Ba3MgZn2B3O9F3 (R3) by PBE -> conduction-band effective mass 0.49 m_0
HfZrO4 (Cmmm), V_Zr^0, supercell size: 24 atoms by PBEsol -> average nearest-neighbor outward relaxation at the defect site 0.159 Å, maximum change in position of a host atom 0.164 Å